With BLYP, we obtain for L10 NiCu (P4/mmm) a formation energy from the elements of 0.06 eV atom⁻¹.
With PBE+D3(BJ), we obtain for a two-dimensional structure of m-gallium(II) telluride (1 layer) a ⟨d$_{NN}$⟩ of 2.554 Å, a thickness t measured between outermost atomic centres of 5.465 Å, a unit-cell parameter a of 4.199 Å and a lattice parameter b of 23.25 Å.